Calculated properties

- rhombohedral BaSn(BO3)2 [R-3, No. 148]: r²SCAN strongest Raman line above 50 cm⁻¹ 405 cm⁻¹, scattering efficiency of the strongest Raman line above 50 cm⁻¹ 93.6 10⁻⁹ per cm and steradian, scattering efficiency of all the Raman lines above 50 cm⁻¹, longitudinal ones aside 168.0 10⁻⁹ per cm and steradian, share of the strongest Raman line in the area of all above 50 cm⁻¹, longitudinal ones aside 56 %
- tetragonal BeZnSn2As4 (beryllium zinc tin arsenide) [I-4, No. 82]: r²SCAN strongest Raman line above 50 cm⁻¹ 181 cm⁻¹, scattering efficiency of the strongest Raman line above 50 cm⁻¹ 12220.7 10⁻⁹ per cm and steradian, scattering efficiency of all the Raman lines above 50 cm⁻¹, longitudinal ones aside 56814.5 10⁻⁹ per cm and steradian, share of the strongest Raman line in the area of all above 50 cm⁻¹, longitudinal ones aside 22 %, highest vibration at Γ, without the longitudinal shift 495 cm⁻¹
- PbZr(BO3)2 [R-3]: r²SCAN strongest Raman line above 50 cm⁻¹ 1240 cm⁻¹, scattering efficiency of the strongest Raman line above 50 cm⁻¹ 176.3 10⁻⁹ per cm and steradian, scattering efficiency of all the Raman lines above 50 cm⁻¹, longitudinal ones aside 382.7 10⁻⁹ per cm and steradian, share of the strongest Raman line in the area of all above 50 cm⁻¹, longitudinal ones aside 46 %, highest vibration at Γ, without the longitudinal shift 1240 cm⁻¹
- 2H-LiTaS2 [P6_3/mmc, No. 194]: r²SCAN strongest Raman line above 50 cm⁻¹ 310 cm⁻¹, scattering efficiency of the strongest Raman line above 50 cm⁻¹ 5919.7 10⁻⁹ per cm and steradian, scattering efficiency of all the Raman lines above 50 cm⁻¹, longitudinal ones aside 6469.6 10⁻⁹ per cm and steradian, share of the strongest Raman line in the area of all above 50 cm⁻¹, longitudinal ones aside 91 %, highest vibration at Γ, without the longitudinal shift 442 cm⁻¹